Simulation summary

r²SCAN gives an H atom (of a hydroxyl; nearest O at 0.971 and 1.92 Å; its O has Zn at 1.97 Å (which has 4 O), Zn at 1.98 Å (4 O), Zn at 2.46 Å (5 O)) at interstitial H (charge +1; as a hydroxyl; nearest metals Zn at 2.3 Å, Zn at 2.3 Å, Zn at 2.5 Å, Zn at 2.6 Å and Zn at 2.6 Å) in amorphous Ga-Zn mixed oxide with a molar Ga-to-Zn ratio of 1:5 (remark: such values missed their lab check, which had only other elements; a learned potential made the glass) a ²H QCC (C_Q) of 0.275 MHz and an electric-field-gradient (EFG) asymmetry η of 0.06.
HSE06 on r2SCAN geometries gives an H atom (of a hydroxyl; nearest O at 0.984 and 1.84 Å; its O has In at 2.22 Å (which has 6 O), In at 2.24 Å (7 O), In at 2.35 Å (6 O)) at interstitial H (charge +1; as a hydroxyl; nearest metals Ga at 2.4 Å, In at 2.6 Å, In at 2.7 Å, In at 2.9 Å and Ga at 3.1 Å) in amorphous In-Ga mixed oxide with a molar In-to-Ga ratio of 1:2 (remark: such values missed their lab check, which had only other elements; a learned potential made the glass) a ²H QCC (C_Q) of 0.234 MHz and an electric-field-gradient (EFG) asymmetry η of 0.05.
r²SCAN predicts that an H atom (of a hydroxyl; nearest O at 0.980 and 2.50 Å; its O has Zn at 2.00 Å (which has 4 O), Zn at 2.05 Å (4 O), Zn at 2.06 Å (4 O)) at interstitial H (charge -1; as a hydroxyl; nearest metals Zn at 2.3 Å, Zn at 2.4 Å, In at 2.4 Å, Zn at 2.5 Å and Ga at 3.3 Å) in amorphous In-Ga-Zn oxide (In:Ga:Zn = 2:1:2) (remark: such values missed their lab check, which had only other elements; a learned potential made the glass; it may ionize in a larger cell; metals trap two of the electrons, and in HSE06 such forms are almost never as stable as charge +1) has a ²H QCC (C_Q) of 0.264 MHz and an electric-field-gradient (EFG) asymmetry η of 0.02.
HSE06 on r2SCAN geometries gives an H atom (neighbours In at 2.10 Å (which has 4 O), In at 2.16 Å (5 O), In at 2.26 Å (5 O); nearest O at 2.72 and 2.91 Å) at an O vacancy holding two H (charge +2; as one H on metal and a hydroxyl; the missing O was bonded to 4 In; nearest metals In at 2.2 Å, In at 2.2 Å, In at 2.2 Å, In at 2.7 Å and In at 3.8 Å) in amorphous In-Ga mixed oxide with a molar In-to-Ga ratio of 3:1 (remark: such values missed their lab check, which had only other elements; a learned potential made the glass) a ²H QCC (C_Q) of -0.022 MHz and an electric-field-gradient (EFG) asymmetry η of 0.82.
r²SCAN gives an H atom (neighbours Ga at 1.74 Å (which has 3 O), In at 2.08 Å (5 O), In at 2.34 Å (5 O); nearest O at 2.61 and 2.75 Å) at an O vacancy holding two H (charge +2; as one H on metal and a hydroxyl; the missing O was bonded to 2 In and 1 Ga; nearest metals Ga at 1.9 Å, In at 2.2 Å, In at 2.2 Å, In at 3.4 Å and In at 3.7 Å) in amorphous In-Ga mixed oxide with a molar In-to-Ga ratio of 2:1 (remark: such values missed their lab check, which had only other elements; a learned potential made the glass) a ²H QCC (C_Q) of 0.045 MHz and an electric-field-gradient (EFG) asymmetry η of 0.48.
r²SCAN predicts that an H atom (of a hydroxyl; nearest O at 0.972 and 2.20 Å; its O has Ga at 1.87 Å (which has 4 O), Ga at 2.19 Å (5 O)) at interstitial H (charge +1; as a hydroxyl; nearest metals Ga at 2.3 Å, Ga at 2.8 Å, Ga at 2.9 Å, Zn at 2.9 Å and Ga at 3.1 Å) in amorphous Ga-Zn mixed oxide with a molar Ga-to-Zn ratio of 5:1 (remark: such values missed their lab check, which had only other elements; a learned potential made the glass) has a ²H QCC (C_Q) of 0.280 MHz and an electric-field-gradient (EFG) asymmetry η of 0.06.
HSE06 on r2SCAN geometries gives an H atom (of a hydroxyl; nearest O at 0.971 and 2.44 Å; its O has Ga at 1.89 Å (which has 4 O), Ga at 2.11 Å (5 O)) at interstitial H (charge +1; as a hydroxyl; nearest metals Ga at 2.4 Å, Ga at 2.5 Å, Ga at 3.2 Å, Ga at 3.2 Å and In at 3.5 Å) in amorphous InGaZnO_x (In/Ga/Zn molar ratio 2/3/1) (remark: such values missed their lab check, which had only other elements; a learned potential made the glass; includes a lasting rearrangement of the glass) a ²H QCC (C_Q) of 0.285 MHz and an electric-field-gradient (EFG) asymmetry η of 0.04.
HSE06 on r2SCAN geometries gives an H atom (of a hydroxyl; nearest O at 0.975 and 2.99 Å; its O has Zn at 2.01 Å (which has 4 O), Zn at 2.11 Å (4 O), In at 2.21 Å (6 O)) at interstitial H (charge -1; as a hydroxyl; nearest metals In at 2.4 Å, Zn at 2.5 Å, Zn at 2.5 Å, In at 2.6 Å and Zn at 3.4 Å) in amorphous In-Zn mixed oxide with a molar In-to-Zn ratio of 1:2 (remark: such values missed their lab check, which had only other elements; a learned potential made the glass; it may ionize in a larger cell; metals trap two of the electrons, and in HSE06 such forms are almost never as stable as charge +1) a ²H QCC (C_Q) of 0.276 MHz and an electric-field-gradient (EFG) asymmetry η of 0.02.
HSE06 on r2SCAN geometries predicts that an H atom (neighbours Zn at 1.63 Å (which has 3 O), Zn at 1.73 Å (4 O); nearest O at 2.56 and 2.58 Å) at two interstitial H from a split H2 (charge 0; as one H on metal and a hydroxyl; the metals nearest to either H are Zn at 1.6 Å, Zn at 1.7 Å, Zn at 2.5 Å, Zn at 2.5 Å and In at 2.7 Å) in amorphous In-Zn oxide (In:Zn = 1:3) (remark: such values missed their lab check, which had only other elements; a learned potential made the glass; includes a lasting rearrangement of the glass) has a ²H QCC (C_Q) of 0.089 MHz and an electric-field-gradient (EFG) asymmetry η of 0.03.
HSE06 on r2SCAN geometries gives an H atom (neighbours Ga at 1.77 Å (which has 4 O), Ga at 1.77 Å (3 O); nearest O at 2.50 and 2.52 Å) at an O vacancy holding two H (charge +2; as one H on metal and a hydroxyl; the missing O was bonded to 2 Ga and 1 Zn; nearest metals Ga at 1.7 Å, Ga at 1.9 Å, Zn at 2.3 Å, Zn at 2.7 Å and Ga at 3.4 Å) in amorphous Ga-Zn mixed oxide with a molar Ga-to-Zn ratio of 1:1 (remark: such values missed their lab check, which had only other elements; a learned potential made the glass) a ²H QCC (C_Q) of 0.075 MHz and an electric-field-gradient (EFG) asymmetry η of 0.10.
r²SCAN predicts that an H atom (neighbours Zn at 1.75 Å (which has 3 O), Zn at 1.94 Å (4 O), Zn at 2.05 Å (4 O); nearest O at 2.58 and 2.76 Å) at an O vacancy holding one H (charge -1; as H on metal; the missing O was bonded to 1 In and 3 Zn; nearest metals Zn at 1.7 Å, Zn at 1.9 Å, In at 2.0 Å, Zn at 2.1 Å and Zn at 3.3 Å) in amorphous InGaZnO_x (In/Ga/Zn molar ratio 3/1/2) (remark: such values missed their lab check, which had only other elements; a learned potential made the glass; it may ionize in a larger cell; metals trap two of the electrons, and in HSE06 such forms are almost never as stable as charge +1) has a ²H QCC (C_Q) of 0.042 MHz and an electric-field-gradient (EFG) asymmetry η of 0.51.
LAK on r2SCAN geometries gives an H atom (of a hydroxyl; nearest O at 0.988 and 1.79 Å; its O has Zn at 1.99 Å (which has 5 O), In at 2.25 Å (6 O), In at 2.33 Å (5 O)) at interstitial H (charge +1; as a hydroxyl; nearest metals Zn at 2.5 Å, In at 2.8 Å, In at 2.9 Å, In at 2.9 Å and In at 3.0 Å) in amorphous InGaZnO_x (In/Ga/Zn molar ratio 10/1/1) (remark: such values missed their lab check, which had only other elements; a learned potential made the glass) a ²H QCC (C_Q) of 0.223 MHz and an electric-field-gradient (EFG) asymmetry η of 0.04.
LAK on r2SCAN geometries predicts that an H atom (neighbours In at 1.74 Å (which has 4 O); nearest O at 2.46 and 2.78 Å; H at 2.26 Å) at an O vacancy holding two H (charge 0; as two H on metals; the missing O was bonded to 1 In and 2 Ga; nearest metals Ga at 2.0 Å, Ga at 2.2 Å, In at 2.7 Å, In at 3.4 Å and In at 3.6 Å) in amorphous InGaZnO_x (In/Ga/Zn molar ratio 3/1/1) (remark: such values missed their lab check, which had only other elements; a learned potential made the glass) has a ²H QCC (C_Q) of 0.058 MHz and an electric-field-gradient (EFG) asymmetry η of 0.12.
LAK on r2SCAN geometries gives an H atom (of a hydroxyl; nearest O at 0.968 and 2.55 Å; its O has In at 2.26 Å (which has 6 O), Zn at 2.34 Å (5 O), Zn at 2.42 Å (5 O), In at 2.64 Å (6 O)) at interstitial H (charge -1; as a hydroxyl; nearest metals In at 2.5 Å, Zn at 2.6 Å, In at 2.7 Å, In at 2.7 Å and Zn at 2.8 Å) in amorphous InGaZnO_x (In/Ga/Zn molar ratio 1/2/1) (remark: such values missed their lab check, which had only other elements; a learned potential made the glass; it may ionize in a larger cell; metals trap two of the electrons, and in HSE06 such forms are almost never as stable as charge +1; includes a lasting rearrangement of the glass) a ²H QCC (C_Q) of 0.295 MHz and an electric-field-gradient (EFG) asymmetry η of 0.04.
r²SCAN predicts that an H atom (neighbours Ga at 1.63 Å (which has 3 O), In at 2.02 Å (5 O); nearest O at 2.68 and 2.79 Å) at an O vacancy holding one H (charge +1; as H on metal; the missing O was bonded to 1 In, 2 Ga and 1 Zn; nearest metals Ga at 1.9 Å, In at 2.4 Å, Zn at 2.5 Å, Ga at 2.6 Å and Ga at 3.5 Å) in amorphous InGaZnO_x (In/Ga/Zn molar ratio 3/2/1) (remark: such values missed their lab check, which had only other elements; a learned potential made the glass) has a ²H QCC (C_Q) of 0.079 MHz and an electric-field-gradient (EFG) asymmetry η of 0.12.
LAK on r2SCAN geometries gives an H atom (neighbours Zn at 1.56 Å (which has 3 O), Ga at 1.92 Å (4 O); nearest O at 2.34 and 2.48 Å) at interstitial H (charge -1; as H on metal; nearest metals Zn at 1.6 Å, Ga at 1.9 Å, Ga at 2.7 Å, Zn at 2.7 Å and Zn at 3.6 Å) in amorphous InGaZnO_x (In/Ga/Zn molar ratio 1/3/2) (remark: such values missed their lab check, which had only other elements; a learned potential made the glass; usually not the lowest form at this charge) a ²H QCC (C_Q) of 0.069 MHz and an electric-field-gradient (EFG) asymmetry η of 0.33.
HSE06 on r2SCAN geometries predicts that an H atom (of a hydroxyl; nearest O at 0.997 and 1.61 Å; its O has Zn at 1.98 Å (which has 4 O), Zn at 2.05 Å (4 O), Zn at 2.08 Å (4 O)) at interstitial H (charge +1; as a hydroxyl; nearest metals Zn at 2.4 Å, Zn at 2.4 Å, Zn at 2.5 Å, Ga at 2.6 Å and Zn at 2.6 Å) in amorphous InGaZnO_x (In/Ga/Zn molar ratio 1/3/6) (remark: such values missed their lab check, which had only other elements; a learned potential made the glass) has a ²H QCC (C_Q) of 0.193 MHz and an electric-field-gradient (EFG) asymmetry η of 0.02.
LAK on r2SCAN geometries gives an H atom (of a hydroxyl; nearest O at 0.983 and 1.66 Å; its O has Ga at 1.88 Å (which has 4 O), Zn at 2.00 Å (3 O)) at two interstitial H from a split H2 (charge 0; as one H on metal and a hydroxyl; the metals nearest to either H are Zn at 1.7 Å, Zn at 1.7 Å, Zn at 2.3 Å, Ga at 2.4 Å and Ga at 2.6 Å) in InGaZnO4 (amorphous, low density, 5.53 g/cm³) (remark: such values missed their lab check, which had only other elements; a learned potential made the glass) a ²H QCC (C_Q) of 0.231 MHz and an electric-field-gradient (EFG) asymmetry η of 0.02.
LAK on r2SCAN geometries predicts that an H atom (neighbours Ga at 1.61 Å (which has 3 O), Ga at 1.74 Å (4 O); nearest O at 2.20 and 2.37 Å; H at 2.18 Å) at an O vacancy holding two H (charge 0; as two H on metals; the missing O was bonded to 3 Ga; nearest metals Ga at 1.6 Å, Ga at 2.0 Å, Ga at 2.1 Å, Ga at 3.0 Å and Ga at 3.6 Å) in glassy Ga2O3 (remark: such values missed their lab check, which had only other elements; a learned potential made the glass) has a ²H QCC (C_Q) of 0.103 MHz and an electric-field-gradient (EFG) asymmetry η of 0.12.
HSE06 on r2SCAN geometries gives an H atom (of a hydroxyl; nearest O at 1.005 and 1.56 Å; its O has Zn at 1.91 Å (which has 5 O), In at 2.10 Å (5 O)) at interstitial H (charge -1; as a hydroxyl; nearest metals Zn at 2.3 Å, Zn at 2.6 Å, In at 2.7 Å, In at 2.7 Å and In at 3.0 Å) in amorphous In-Zn mixed oxide with a molar In-to-Zn ratio of 5:1 (remark: such values missed their lab check, which had only other elements; a learned potential made the glass; it may ionize in a larger cell; metals trap two of the electrons, and in HSE06 such forms are almost never as stable as charge +1; includes a lasting rearrangement of the glass) a ²H QCC (C_Q) of 0.174 MHz and an electric-field-gradient (EFG) asymmetry η of 0.12.
LAK on r2SCAN geometries predicts that an H atom (of a hydroxyl; nearest O at 0.986 and 1.74 Å; its O has Ga at 2.12 Å (which has 5 O), In at 2.19 Å (6 O), In at 2.29 Å (6 O)) at interstitial H (charge +1; as a hydroxyl; nearest metals Ga at 2.7 Å, Ga at 2.7 Å, In at 2.8 Å, In at 2.8 Å and In at 3.0 Å) in amorphous InGaZnO_x (In/Ga/Zn molar ratio 4/1/1) (remark: such values missed their lab check, which had only other elements; a learned potential made the glass) has a ²H QCC (C_Q) of 0.228 MHz and an electric-field-gradient (EFG) asymmetry η of 0.03.
HSE06 on r2SCAN geometries gives an H atom (neighbours In at 1.91 Å (which has 5 O), In at 2.02 Å (5 O); nearest O at 2.71 and 2.74 Å) at interstitial H (charge -1; as H on metal; nearest metals In at 1.9 Å, In at 2.0 Å, Zn at 2.9 Å, In at 3.1 Å and In at 3.1 Å) in amorphous In-Zn mixed oxide with a molar In-to-Zn ratio of 2:1 (remark: such values missed their lab check, which had only other elements; a learned potential made the glass; usually not the lowest form at this charge) a ²H QCC (C_Q) of 0.055 MHz and an electric-field-gradient (EFG) asymmetry η of 0.10.
LAK on r2SCAN geometries predicts that an H atom (neighbours Zn at 1.56 Å (which has 3 O); nearest O at 2.56 and 2.58 Å) at an O vacancy holding one H (charge -1; as H on metal; the missing O was bonded to 1 Ga and 2 Zn; nearest metals Zn at 1.5 Å, Ga at 1.6 Å, Zn at 1.9 Å, Ga at 3.2 Å and Zn at 3.2 Å) in amorphous Ga-Zn mixed oxide with a molar Ga-to-Zn ratio of 1:2 (remark: such values missed their lab check, which had only other elements; a learned potential made the glass; metals trap two of the electrons, and in HSE06 such forms are almost never as stable as charge +1) has a ²H QCC (C_Q) of 0.070 MHz and an electric-field-gradient (EFG) asymmetry η of 0.10.
LAK on r2SCAN geometries gives an H atom (of a hydroxyl; nearest O at 1.008 and 1.56 Å; its O has Ga at 1.83 Å (which has 4 O), Zn at 2.01 Å (5 O)) at interstitial H (charge +1; as a hydroxyl; nearest metals Ga at 2.3 Å, Ga at 2.4 Å, Zn at 2.5 Å, Zn at 2.6 Å and Ga at 3.1 Å) in amorphous In-Ga-Zn oxide (In:Ga:Zn = 1:4:1) (remark: such values missed their lab check, which had only other elements; a learned potential made the glass) a ²H QCC (C_Q) of 0.165 MHz and an electric-field-gradient (EFG) asymmetry η of 0.19.
r²SCAN predicts that an H atom (neighbours In at 1.84 Å (which has 4 O), In at 1.89 Å (5 O); nearest O at 2.56 and 2.75 Å) at an O vacancy with one H 2.5 Å away (charge -1; as H on metal; the missing O was bonded to 2 In, 1 Ga and 1 Zn; the metals nearest to the vacant site are In at 1.8 Å, In at 1.9 Å, In at 2.7 Å, In at 3.3 Å and Ga at 3.6 Å) in amorphous In-Ga-Zn oxide (In:Ga:Zn = 5:1:3) (remark: such values missed their lab check, which had only other elements; a learned potential made the glass; it may ionize in a larger cell; metals trap two of the electrons, and in HSE06 such forms are almost never as stable as charge +1) has a ²H QCC (C_Q) of 0.077 MHz and an electric-field-gradient (EFG) asymmetry η of 0.09.
LAK on r2SCAN geometries gives an H atom (neighbours Zn at 1.60 Å (which has 3 O), In at 2.02 Å (5 O); nearest O at 2.38 and 2.69 Å) at interstitial H (charge -1; as H on metal; nearest metals Zn at 1.6 Å, In at 2.0 Å, Zn at 2.4 Å, Zn at 2.7 Å and Zn at 3.1 Å) in amorphous In-Zn mixed oxide with a molar In-to-Zn ratio of 1:1 (remark: such values missed their lab check, which had only other elements; a learned potential made the glass; usually not the lowest form at this charge; includes a lasting rearrangement of the glass) a ²H QCC (C_Q) of 0.060 MHz and an electric-field-gradient (EFG) asymmetry η of 0.26.
r²SCAN gives an H atom (of a hydroxyl; nearest O at 0.987 and 1.62 Å; its O has Ga at 1.85 Å (which has 4 O), Ga at 2.09 Å (5 O)) at interstitial H (charge +1; as a hydroxyl; nearest metals Ga at 2.3 Å, Ga at 2.4 Å, Ga at 2.6 Å, Zn at 2.6 Å and Zn at 3.0 Å) in amorphous Ga-Zn mixed oxide with a molar Ga-to-Zn ratio of 2:1 (remark: such values missed their lab check, which had only other elements; a learned potential made the glass) a ²H QCC (C_Q) of 0.219 MHz and an electric-field-gradient (EFG) asymmetry η of 0.14.
r²SCAN gives an H atom (neighbours Ga at 1.66 Å (which has 4 O), In at 2.15 Å (4 O); nearest O at 2.37 and 2.50 Å) at an O vacancy with one H 2.2 Å away (charge -1; as H on metal; the missing O was bonded to 2 Ga and 1 Zn; the metals nearest to the vacant site are Ga at 1.6 Å, Zn at 1.7 Å, Ga at 2.7 Å, Zn at 3.1 Å and Zn at 3.2 Å) in amorphous InGaZnO_x (In/Ga/Zn molar ratio 1/1/2) (remark: such values missed their lab check, which had only other elements; a learned potential made the glass; metals trap two of the electrons, and in HSE06 such forms are almost never as stable as charge +1; includes a lasting rearrangement of the glass) a ²H QCC (C_Q) of 0.048 MHz and an electric-field-gradient (EFG) asymmetry η of 0.47.
LAK on r2SCAN geometries gives an H atom (neighbours Ga at 1.55 Å (which has 3 O); nearest O at 2.52 and 2.59 Å) at an O vacancy with one H 2.3 Å away (charge -1; as H on metal; the missing O was bonded to 1 In and 2 Ga; the metals nearest to the vacant site are Ga at 1.7 Å, In at 1.7 Å, Ga at 2.2 Å, Zn at 3.2 Å and In at 3.2 Å) in amorphous InGaZnO_x (In/Ga/Zn molar ratio 2/1/1) (remark: such values missed their lab check, which had only other elements; a learned potential made the glass; it may ionize in a larger cell; metals trap two of the electrons, and in HSE06 such forms are almost never as stable as charge +1) a ²H QCC (C_Q) of 0.085 MHz and an electric-field-gradient (EFG) asymmetry η of 0.06.
LAK on r2SCAN geometries gives an H atom (of a hydroxyl; nearest O at 0.969 and 2.23 Å; its O has Ga at 1.95 Å (which has 5 O), In at 2.20 Å (6 O)) at interstitial H (charge -1; as a hydroxyl; nearest metals Ga at 2.5 Å, In at 2.7 Å, Ga at 2.7 Å, Ga at 2.9 Å and Ga at 2.9 Å) in amorphous In-Ga mixed oxide with a molar In-to-Ga ratio of 1:5 (remark: such values missed their lab check, which had only other elements; a learned potential made the glass; metals trap two of the electrons, and in HSE06 such forms are almost never as stable as charge +1) a ²H QCC (C_Q) of 0.280 MHz and an electric-field-gradient (EFG) asymmetry η of 0.08.
LAK on r2SCAN geometries gives an H atom (neighbours Ga at 1.55 Å (which has 3 O), Zn at 1.97 Å (4 O); nearest O at 2.46 and 2.68 Å) at an O vacancy with one H 2.2 Å away (charge -1; as H on metal; the missing O was bonded to 1 Ga and 2 Zn; the metals nearest to the vacant site are In at 1.6 Å, In at 1.8 Å, Ga at 2.5 Å, Zn at 2.6 Å and Zn at 3.2 Å) in amorphous InGaZnO_x (In/Ga/Zn molar ratio 2/1/3) (remark: such values missed their lab check, which had only other elements; a learned potential made the glass; the structure isn't a minimum in HSE06; metals trap two of the electrons, and in HSE06 such forms are almost never as stable as charge +1; includes a lasting rearrangement of the glass) a ²H QCC (C_Q) of 0.093 MHz and an electric-field-gradient (EFG) asymmetry η of 0.10.